Au2SiP2 (space group Cmcm) | PBE (remark: without LO-TO splitting) | highest zone-center phonon frequency 550 cm⁻¹
Fe7Pd (space group Im-3m) | EAM (force field) (remark: without LO-TO splitting) | highest zone-center phonon frequency 313 cm⁻¹
MoTi2Cr2N5 (space group R3m) | SevenNet-l3i5 (machine-learned potential) (remark: without LO-TO splitting) | highest zone-center phonon frequency 604 cm⁻¹
Li2BiVO6 (space group P4/m) | MACE-MPA-0 (machine-learned potential) (remark: without LO-TO splitting) | highest zone-center phonon frequency 795 cm⁻¹
Ba2BiTaO6 (space group I4/m), [001] axis strained by +2.4%, remaining dimensions unchanged | LDA (remark: without LO-TO splitting) | highest zone-center phonon frequency 758 cm⁻¹
TlRbSn2I6 (space group P4/mmm) | PBE+D3(BJ) (remark: without LO-TO splitting) | highest zone-center phonon frequency 123 cm⁻¹
CdSiN2 (space group P3m1), lattice parameters set to ZnSiN2 values | PBE (remark: without LO-TO splitting) | highest zone-center phonon frequency 1210 cm⁻¹
Sc4InN5 (space group R-3m) | PET-MAD-S 1.6 (machine-learned potential) (remark: without LO-TO splitting) | highest zone-center phonon frequency 670 cm⁻¹
ScInN2 (space group R-3m), +2% biaxial strain in the (10-10) plane | PBEsol (remark: without LO-TO splitting) | highest zone-center phonon frequency 563 cm⁻¹
TaB (space group Fm-3m), lattice parameters set to TaC values | RPBE (remark: without LO-TO splitting) | highest zone-center phonon frequency 646 cm⁻¹
HfSnO4 (space group Cmmm), -2.4% uniaxial strain along [001] | PBEsol (remark: without LO-TO splitting) | highest zone-center phonon frequency 769 cm⁻¹
cristobalite-type BPO4 (space group I-4), -1% uniaxial strain along [110] | PBE (remark: without LO-TO splitting) | highest zone-center phonon frequency 1088 cm⁻¹